Simulation summary

crystal & theory & remark & result \\
\hline
Pnnm Zr2Se(100) on Fm-3m Xe(111) & r²SCAN+rVV10 & this method failed a lab check: work of separation & W$_{sep}$ 0.189 J m-2 \\
trigonal Tm$_2$O$_2$S (01$\bar{1}$1) deposited on chalcopyrite CaGeN$_2$ (100) & r²SCAN+rVV10 & - & W$_{sep}$ 1.41 J m-2; closest atomic contact across the interface 1.95 angstrom; interface dipole potential step ΔV 1.04 eV \\
hexagonal C (0001) deposited on trigonal SnS$_2$ (0001) & r²SCAN+rVV10 & this method failed a lab check: work of separation & W$_{sep}$ 0.328 J m-2 \\
cubic Ge (110) deposited on tetragonal ZnGeAs$_2$ (110) & r²SCAN+rVV10 & - & W$_{sep}$ 2.10 J m-2; closest atomic contact across the interface 2.39 angstrom; interface dipole potential step ΔV 0.0434 eV \\